Calculations on ScSe3 (101) (P21/m, No. 11) with r2SCAN+rVV10 yield a surface energy of 0.4 J/m2. Calculations on Ag on the Mg site in ordered Mg0.8Cd0.2Se (P3m1, No. 156) with the study of a defect (r2SCAN+rVV10, against HSE06's band edges, with one trapped carrier's self-interaction removed) yield a defect's formation energy in mid-gap, under the growth that favours it of 0.33 eV. Calculations on Mg3MoO6 (R-3, No. 148) with r2SCAN+rVV10 yield a formation energy of -2.7 eV/atom. With r2SCAN, we obtain for Na3Sr2TaO6 (C2/m, No. 12) an electronic permittivity by r2SCAN of 3.28. Calculations on SnPO3F (P21/c, No. 14) with r2SCAN+rVV10 yield a magnetic moment of 0.0 μB/atom. With G0W0@r2SCAN, we obtain for MgTiN2 (R-3m, No. 166) a computed least direct gap by G0W0 with spin-orbit coupling of 2.51 eV and a computed excess of the least direct gap over the band gap by G0W0 with spin-orbit coupling of 1.18 eV. Calculations on K4ZrS4 (P42/nmc, No. 137) with HSE06 yield a computed least direct gap of 4.32 eV. With HSE06, we obtain for Ca6HfO8 (Fm-3m, No. 225) a computed least direct gap of 5.85 eV and a computed band gap with spin-orbit coupling of 5.79 eV. Calculations on Li2Ge2O5 (Ccc2, No. 37) with the study of doping limits (r2SCAN, against HSE06's band edges) yield a p-type doping limit above the valence-band top of 2.11 eV. With r2SCANh, we obtain for Bi3GaTa12O36 (Cm, No. 8) a computed band gap with spin-orbit coupling of 4.09 eV, a density of 8.61 g/cm³ and an energy above competing phases of 50 meV/atom. With r2SCAN, we obtain for ScHf3N4 (101) (C2/m, No. 12) a work function of 1.9 eV. Calculations on Cs2CaF4 (I4/mmm) with r2SCAN+rVV10 yield a bulk modulus of 42 GPa. Calculations on (N3S4)(NO3) (P21/c) with r2SCAN+rVV10 yield a density of 2.25 g/cm³, an energy above competing phases of 599 meV/atom and a cohesive energy of 3.49 eV/atom. Calculations on Ba6WMo3O18 (R3) with HSE06 yield a magnetic moment of 0.0 μB/atom. With r2SCAN, we obtain for lammerite (Cu3(AsO4)2) a bulk modulus of 110 GPa. Calculations on weberite-type Ag2NiCrF7 (Imma, No. 74) with r2SCAN+U yield a shear modulus of 30 GPa and a Young's modulus of 81 GPa.